DFT results

Q: What does PBE give for ordered WS₁.₅Se₀.₅ (No. 156)?
A: The computed band gap is 0.84 eV.

Q: What does PBE+U give for Mg₂TiGeO₆ (No. 146) (-1.6% isotropic strain within the (101̄0) plane) (remark: doubtful)?
A: The hole effective mass (harmonic mean over directions) is 1.769 m_e.